r2SCAN+rVV10 run on CoCp2 adsorbed on bare amorphous InGaZnO4, molecularly adsorbed at 0.86 per nm² (remark: the gap nearly closes, so it's sensitive to the cell and method; one small patch, and a learned potential made the glass) finished: net Bader charge of the adsorbate = 0.24 e, change in vacuum level on adsorption = -1.59 eV, size of the Hirshfeld-partitioned spin moment on the adsorbed species = 0.85 μ_B